Σ59 (7-13)[11-2] symmetric tilt grain boundary in diamond-cubic C | r2SCAN | shortest C-C distance 1.45 Å
(42-61) twin boundary in WC-type WC | r2SCAN (remark: a lower structure may exist) | shortest C-C distance 2.63 Å | shortest C-W distance 1.99 Å | shortest W-W distance 2.62 Å
Σ83 (735)[11-2] symmetric tilt grain boundary in rock-salt TaC | r2SCAN | shortest C-C distance 1.56 Å | shortest C-Ta distance 2.07 Å | shortest Ta-Ta distance 2.71 Å
Σ3 (11-1)/(-1-15)[1-10] asymmetric tilt grain boundary in rock-salt TiC | r2SCAN | shortest C-C distance 1.41 Å | shortest C-Ti distance 2.00 Å | shortest Ti-Ti distance 2.80 Å